Simulation summary

Crystal	Symmetry	Method	Remark	net spin moment [Bohr magnetons per atom]
BaV4O8	C2/m, #12	r2SCAN+U	the magnetic order is undecided	0.46
ordered Mg0.125Zn0.875TeO4	C2, #5	r2SCANh	-	0.00